Computed values

Ni diffusion along the Σ5 (310)[001] symmetric tilt grain boundary in fcc Rh by RPBE (remark: the same calculation in r2SCAN missed its lab check) => segregation energy from its most stable site in bulk Rh (negative if bound) -0.17 eV
Bi diffusion along the coincident-site Rh(111)/SiO2(0001) heterointerface (O-terminated α-quartz SiO2), matched at 13:4 surface cells, rotated by 13.9°, SiO2 strained by -1.5% and -1.5% by DFT (r2SCAN) (remark: this method missed its lab check; an idealized interface; metastable, as the host can rebuild around the defect; the defect probably lies lower away from the interface) => segregation energy from its most stable site in bulk Rh (negative if bound) -1.84 eV
Cu diffusion along the Rh(111)/β-Si3N4(0001) coincidence interface, matched at 25:3 surface cells, rotated by 30°, Si3N4 strained by 2% and 2% by DFT (r2SCAN) (remark: this method missed its lab check; an idealized interface) => segregation energy from its most stable site in bulk Rh (negative if bound) -0.51 eV